Calculations on RbLiMo3O10 (Pnma) with r²SCAN yield a hole mass along the b-axis of 3.1 m_0, a hole eff. mass (a direction) of 11 m_0 and a hole effective mass along c of 15 m_0.
Calculations on LaSc2Ru (P4/mmm) with r²SCAN yield a bare intraband plasma frequency ħω_p of 3.93 eV, a smallest principal value of unscreened ħω_p of 2.93 eV, a lowest bulk plasmon energy of 11.56 eV, a −ε′/ε″ (633 nm) of 0.32, a solar absorptance αs (opaque) of 41 % and a daylight transmission at 10 nm thickness of 25 %.
Calculations on Sc4Co5Al (P4/mmm) with r²SCAN yield a Sc 3d partial density of states at the Fermi level per eV per Sc atom of 0.22, a Co 3d partial density of states at the Fermi level per eV per Co atom of 0.19 and an Al 3p partial density of states at the Fermi level per eV per Al atom of 0.18.
Calculations on CaAg11Al (C2/m) with r²SCAN yield a Ca 3d partial density of states at the Fermi level per eV per Ca atom of 0.37, an Ag 4d partial density of states at the Fermi level per eV per Ag atom of 0.041 and an Al 3p partial density of states at the Fermi level per eV per Al atom of 0.63.
With r2SCAN+rVV10, we obtain for TlYTe2 (R-3m) a Te 5p orbital occupancy per atom of 4.6 and a normalized first moment of the occupied Te 5p projected density of states about the VBM of -2.76 eV.
Calculations on Ag2ScAlTe4 (I-4) with r2SCAN+rVV10 yield a pressure coefficient of the band gap dE_g/dP of -1.2 meV/GPa, a calculated derivative of the band gap with respect to ln V of 0.06 eV, a calculated hydrostatic deformation potential of the lowest direct gap (dE/d ln V) of -0.67 eV and a K of 46.9 GPa.
Calculations on MnPdAs6 (C2/m) with r²SCAN yield a maximum integrated spin magnetization within an atomic sphere of 2.87 Bohr magnetons, an average spin splitting within 1 eV below the valence band maximum of 0.124 eV, an average spin splitting within 1 eV above the conduction band minimum of 0.095 eV and a min E(other magnetic orders) − min E(altermagnetic orders) of 25 meV per magnetic atom.
Calculations on Ca2Rh4GeSb3 (P-4m2) with r²SCAN yield a Ca 3d partial density of states at the Fermi level per eV per Ca atom of 0.35, a Rh 4d partial density of states at the Fermi level per eV per Rh atom of 0.51, a Ge 4s partial density of states at the Fermi level per eV per Ge atom of 0.035, a Ge 4p partial density of states at the Fermi level per eV per Ge atom of 0.37, a Sb 5s partial density of states at the Fermi level per eV per Sb atom of 0.023 and a Sb 5p partial density of states at the Fermi level per eV per Sb atom of 0.37.
Calculations on Ti4AgGaC2 (P63/mmc) with r²SCAN yield a total magnetic moment per atom of 0.07 μB per atom.
With r2SCAN+rVV10 shifted to the HSE06 gap, we obtain for Ba2ZrSe4 (P21/m) an E_onset (direct absorption, α = 1/μm) of 2.97 eV, a calculated optical absorption onset relative to Eg of 0.21 eV, an E_onset (direct absorption, α = 10/μm) of 3.44 eV, a direct absorption coefficient at 589 nm of 0.00 per μm and a maximum theoretical PV efficiency for a 0.5-micrometer-thick absorber (direct absorption only) of 4.7 %.
Calculations on MnNi4Pt (F-43m) with r²SCAN yield a density of states at the Fermi level with spin-orbit coupling of 0.94 per eV per atom and a cohesive energy including spin-orbit coupling of 4.57 eV/atom.
With r2SCAN+rVV10 shifted to the HSE06 gap, we obtain for C8H12CdCl2N6O6 (P-1) a 589 nm refractive index along an indicatrix axis inclined at 31° to a of 1.58, a 589 nm refractive index along an indicatrix axis inclined at 30° to b of 1.78 and a n (λ = 589 nm, E at 32° to c) of 1.92.
Calculations on SrMg3Au2 (P6/mmm) with r²SCAN yield a mean atoms-in-molecules (AIM) charge on Sr of 1.38 e, a mean atoms-in-molecules (AIM) charge on Mg of 1.30 e and a mean atoms-in-molecules (AIM) charge on Au of -2.64 e.
Calculations on YbBeF4 (P21/c) with r²SCAN yield an elastic tensor component C11 of 143 GPa, an elastic tensor component C12 of 42.1 GPa, an elastic tensor component C13 of 47.0 GPa, an elastic tensor component C22 of 148 GPa, an elastic tensor component C23 of 52.7 GPa and an elastic tensor component C33 of 133 GPa.
With r²SCAN, we obtain for ThFe2Si2 (I4/mmm) a shear modulus of 77.2 GPa, a Young's modulus (Y) of 192 GPa, a Poisson's ratio (μ) of 0.25, a density of 8.08 g/cc, a K of 125 GPa and a universal anisotropic index of 0.36.
Calculations on PbTiWO6 (P-31c) with r²SCAN yield a mean atoms-in-molecules (AIM) charge on Pb of 1.58 e, a mean atoms-in-molecules (AIM) charge on Ti of 2.34 e, a mean atoms-in-molecules (AIM) charge on W of 3.13 e and a mean atoms-in-molecules (AIM) charge on O of -1.17 e.